First-principles data

ordered In0.8Al0.2As (space group I-4, tetragonal) (with the lattice vectors of In4AlP5) was studied in PBE, where its ⟨dNN⟩ equals 2.484 Å and its ⟨dNN⟩ (As site, 4-fold coordination) equals 2.540 Å.